{"compound": "tetragonal NiRuSi₂Zr", "space_group": "I-4m2", "method": "hybrid DFT (HSE06)", "remark": "without LO-TO splitting", "maximum zone-center phonon frequency (no LO-TO splitting) [1/cm]": 523}
{"compound": "CoNi3Ag2", "space_group": "P2/m", "system": "on the lattice of CoNi3Cu2", "method": "hybrid DFT (HSE06)", "net spin moment [μ_B/atom]": 0.7}
{"compound": "Ni2In-type strontium difluoride", "space_group": "P6₃/mmc", "method": "DFT (r2SCAN)", "energy difference ΔE with respect to the fluorite structure [meV/atom]": 139.1}
{"compound": "Pb2SiGe3", "space_group": "Cm", "method": "DFT (LDA)", "atomic volume [A^3/atom]": 26}
{"compound": "orthorhombic RuSeTe", "space_group": "Pmn2₁", "method": "GW (G0W0 from HSE06)", "calculated minimum direct energy gap [eV]": 1.526}
{"compound": "trigonal HgPb₂S₄Zn", "space_group": "P3m1", "system": "at the lattice parameters of Cd₂HgZnS₄", "method": "hybrid DFT (HSE06)", "remark": "without LO-TO splitting", "maximum zone-center phonon frequency (no LO-TO splitting) [1/cm]": 363}
{"compound": "trigonal Cd₅S₄Se₂Sn", "space_group": "P-3m1", "method": "DFT-PBEsol", "G_Hill [GPa]": 32.65, "VRH-averaged elastic modulus E [GPa]": 85.56, "elastic modulus C11 [GPa]": 117.8, "elastic modulus C12 [GPa]": 53.18, "elastic modulus C13 [GPa]": 55.96, "elastic modulus C33 [GPa]": 111.4}
{"compound": "rutile SnO2", "space_group": "P42/mnm", "system": "-1% biaxial strain in the (100) plane", "method": "LC-ωPBE", "calculated minimum direct energy gap [eV]": 8.568, "expt.": "unstrained SnO2 (rutile, P42/mnm): band gap 3.7 eV"}
{"compound": "V6PtSi", "space_group": "Pm-3", "method": "DFT (r2SCAN)", "atomic volume [A^3/atom]": 13}
{"compound": "Hg2Te2Se3S", "space_group": "Cm", "method": "r2SCAN+D3(BJ)", "remark": "doubtful: the cell and its end members may not have kept one structure", "alloy formation enthalpy from the C2/m parent compounds HgTeSe₂ and HgTeS₂ [meV/atom]": 3.953}
{"compound": "tetragonal MgO₄Te", "space_group": "I-4", "system": "at the lattice parameters of MgSeO₄", "method": "HISS", "lowest zone-centre optic mode frequency (negative when imaginary) [1/cm]": 116.0}
{"compound": "orthorhombic CdMg₂O₈Pt₂Zn", "space_group": "Imm2", "system": "uniaxial [010] strain of +0.5%", "method": "DFT (r2SCAN)", "atomic volume [A^3/atom]": 12}